Computed values

Cs2CrF6 (space group Fm-3m, cubic), (110)-oriented surface, slab thickness = 9.4 Å by r2SCAN (remark: doubtful: the cells may differ in a second way, such as a distortion that only some of them made, so their differences needn't come from the stated change) => average nearest-neighbor distance ⟨dNN⟩ 2.103 Å, closest atom–atom distance 1.810 Å
TaCo3 (space group P63/mmc), (0001) surface, 10.3 Å film by HSE03 => work function Φ 4.8 eV
ScHf2Fe9 (space group R-3m, rhombohedral), neutral Hf-on-Fe antisite (site 2 of 3), 36 atoms/cell by r2SCAN => density of states within about 0.4 eV of the Fermi energy 0.539 states/eV per atom, degree of spin polarisation around EF -19.76 %, total magnetic moment per cell 49.99 Bohr magnetons, maximum atom-resolved spin moment 2.630 Bohr magnetons
HfZr2NbN4 (space group P4/mmm, tetragonal), (110)-oriented surface, slab thickness = 9.0 Å by r2SCAN => surface energy γ 1.5 J/m²
Nb3Mo3PtAl (space group R3, rhombohedral) by r2SCAN => density of states within about 0.4 eV of the Fermi energy 1.020 states/eV per atom
TiTaNb2N4 (space group P4mm), (110) surface, 6.5 Å film by r2SCAN+D3(BJ)-ATM => surface energy γ 1.8 J/m²
MnCo6P4 (space group P-6m2, hexagonal), neutral Co vacancy defect (11-fold site), 33 atoms/cell by r2SCAN+rVV10 => density of states within about 0.4 eV of the Fermi energy 0.457 states/eV per atom, degree of spin polarisation around EF -20.71 %, total magnetic moment per cell 14.76 Bohr magnetons, maximum atom-resolved spin moment 3.955 Bohr magnetons
Ba2RuRhGe2 (space group P-4m2, tetragonal), neutral Rh-on-Ru antisite, 24 atoms/cell by r2SCAN => density of states within about 0.4 eV of the Fermi energy 0.547 states/eV per atom
In2SbSe (space group P4/mmm, tetragonal), Sn substituting for In (next to 2 Sb and 4 Se), 1/16 substitution by PBEsol => density of states within about 0.4 eV of the Fermi energy 0.334 states/eV per atom
In2Al4As5Sb (space group P3m1, trigonal) by HSE06 => theoretical widest DOS gap near the Fermi level EF 1.151 eV, theoretical energy separation between the highest filled and lowest empty states 1.151 eV
Ti3In2Se6 (space group C2/m, monoclinic), (010)-oriented surface, slab thickness = 10.6 Å by r2SCAN => average nearest-neighbor distance ⟨dNN⟩ 2.579 Å, extent of the slab's atomic coordinates along the surface normal 9.617 Å, closest atom–atom distance 2.389 Å
ordered Ba0.5Sr0.5Ga2Te4 (space group C222, orthorhombic) by r2SCAN => compression modulus 24 GPa
Mg3Se2Te (space group Cc), As substituting for Se (site 1 of 2), 1 in 16 by PBEsol => total magnetic moment per cell 1 Bohr magnetons, maximum atom-resolved spin moment 0.353 Bohr magnetons
Ru10CuRh5Pt4 (space group P3m1), far pair by r2SCAN => a-axis lattice constant 5.432 Å, length of lattice vector c 21.73 Å, minimum distance between the two copper atoms 7.327 Å
Sc4PdAg3 (space group P4/mmm, tetragonal), (110)-oriented surface, slab thickness = 7.1 Å by HSE06 (remark: doubtful: it includes the strain energy of another functional's geometry) => surface energy γ 1.2 J/m²
Li3Hg2In3Se8 (space group P-4) by PBEsol => heat of formation -0.7 eV per atom
MgZn2Se3 (space group I-4m2, tetragonal), (100)-oriented surface, slab thickness = 4.0 Å by HSE06 => E_vac − E_CBM 3.1 eV
FeCu4S4 (space group I-42m) by PBEsol+DMFT => largest screened d-shell local moment in the paramagnetic phase 2.734 Bohr magnetons, largest instantaneous d-shell magnetic moment 2.954 Bohr magnetons
Ca3Ru4Ge4 (space group I-43m, cubic), Ga substituting for Ge, 1/12 substitution by AM05 => density of states within about 0.4 eV of the Fermi energy 0.556 states/eV per atom
RhPtPd2Ga2, (110) film, about 7 Å thick (on the ordered crystal's own axes) by r2SCAN => work function Φ 4.7 eV
Zn3Al (space group R-3m, rhombohedral), (11-20)-oriented surface, slab thickness = 5.6 Å by PBEsol => work function Φ 4.3 eV
La3ScO (space group R-3m) by SG4 => density of states within about 0.4 eV of the Fermi energy 1.053 states/eV per atom
PdPb2, slab cut parallel to the (100) plane, thickness ≈ 14 Å, Sn substituted for the outermost Pb by PBEsol => theoretical E_gap 0.0 eV
vacancy-ordered double perovskite Cs2TeBr6, S substituting for Br, 1/24 substitution by optPBE-vdW => substitution energy E_sub 2.2 eV
Ta4AuSiC2 (space group P-6m2), Cu substituting for Au, 1 in 4 by r2SCAN+SOC => substitution energy E_sub 0.9 eV
YScAu2Ga2 (space group P-3m1, trigonal), (11-20)-oriented surface, slab thickness = 8.8 Å by HSE06 => theoretical E_gap 0.0 eV
W3S2Se4 (space group P-6m2, hexagonal) by rev-vdW-DF2 => atomic volume 20 A^3/atom
Ta2Mo2SSe6I (space group Pm), close pair by LDA (remark: doubtful: it includes the strain energy of another functional's geometry) => defect–defect interaction energy (negative if attractive) 0.198 eV
VO2(R), Si substituting for O, with 25% silicon by TM => density of states within about 0.4 eV of the Fermi energy 0.485 states/eV per atom, degree of spin polarisation around EF 32.65 %, total magnetic moment per cell 1.922 Bohr magnetons, maximum atom-resolved spin moment 1.287 Bohr magnetons
MnFeAs (space group F-43m, cubic), Mg substituting for Mn, 1/8 substitution by r2SCAN (remark: doubtful) => a-axis lattice constant 5.663 Å, average of the 4 shortest interatomic distances from the doping site 2.555 Å, volume change per atom 4.132 %
BaRuZnP (space group P4/nmm, tetragonal), (100)-oriented surface, slab thickness = 4.0 Å by r2SCAN => surface energy γ 1.0 J/m²
Ra2PdO3 (space group Immm), (001) surface, 13.5 Å film by HSE12s => theoretical E_gap 2.1 eV